Calculated properties

Compound	Symmetry	System	Method	Remark	Result
tristrontium tungstate	C2/m, monoclinic	holes in the valence band	HSE06 + SOC	-	Seebeck coefficient at 600 K (doping 1e+18 per cm³) 802 μV/K; Seebeck coefficient at 600 K (doping 1e+19 per cm³) 604 μV/K; Seebeck coefficient at 600 K (doping 1e+20 per cm³) 408 μV/K; Seebeck coefficient at 600 K (doping 1e+21 per cm³) 226 μV/K
CsAuF6	R-3	electrons	HSE06 + SOC	The electrons are so heavy that they may hop rather than move in bands, which the calculation assumes	Seebeck coefficient at 600 K (doping 1e+18 per cm³) -847 μV/K; Seebeck coefficient at 600 K (doping 1e+19 per cm³) -649 μV/K; Seebeck coefficient at 600 K (doping 1e+20 per cm³) -450 μV/K; Seebeck coefficient at 600 K (doping 1e+21 per cm³) -250 μV/K
Hf₂TiO₆	P4₂/mnm, tetragonal	electrons as charge carriers	HSE06 + SOC	-	Seebeck coefficient at 600 K (doping 1e+18 per cm³) -838 μV/K; Seebeck coefficient at 600 K (doping 1e+19 per cm³) -640 μV/K; Seebeck coefficient at 600 K (doping 1e+20 per cm³) -441 μV/K; Seebeck coefficient at 600 K (doping 1e+21 per cm³) -244 μV/K
Zr₂NiRuSb₂	I4̄2d, tetragonal	electrons as charge carriers	HSE06 + SOC	-	Seebeck coefficient at 600 K (doping 1e+18 per cm³) -591 μV/K; Seebeck coefficient at 600 K (doping 1e+19 per cm³) -394 μV/K; Seebeck coefficient at 600 K (doping 1e+20 per cm³) -206 μV/K; Seebeck coefficient at 600 K (doping 1e+21 per cm³) -68 μV/K
Ca₃ZnO₄	Cmmm, orthorhombic	electrons as charge carriers	r2SCAN + SOC	-	Seebeck coefficient at 600 K (doping 1e+18 per cm³) -456 μV/K; Seebeck coefficient at 600 K (doping 1e+19 per cm³) -262 μV/K; Seebeck coefficient at 600 K (doping 1e+20 per cm³) -99 μV/K
Cu₂InAlSe₂S₂	P1, triclinic	electrons as charge carriers	HSE06 + SOC	-	Seebeck coefficient at 600 K (doping 1e+18 per cm³) -366 μV/K; Seebeck coefficient at 600 K (doping 1e+19 per cm³) -180 μV/K; Seebeck coefficient at 600 K (doping 1e+20 per cm³) -59 μV/K
yttrium tantalate	P2₁/c, monoclinic	holes in the valence band	r2SCAN + SOC	-	Seebeck coefficient at 600 K (doping 1e+18 per cm³) 836 μV/K; Seebeck coefficient at 600 K (doping 1e+19 per cm³) 638 μV/K; Seebeck coefficient at 600 K (doping 1e+20 per cm³) 440 μV/K; Seebeck coefficient at 600 K (doping 1e+21 per cm³) 249 μV/K
double perovskite Ba₂ScSbO₆	-	holes in the valence band	r2SCAN + SOC	-	Seebeck coefficient at 600 K (doping 1e+18 per cm³) 810 μV/K; Seebeck coefficient at 600 K (doping 1e+19 per cm³) 611 μV/K; Seebeck coefficient at 600 K (doping 1e+20 per cm³) 413 μV/K; Seebeck coefficient at 600 K (doping 1e+21 per cm³) 216 μV/K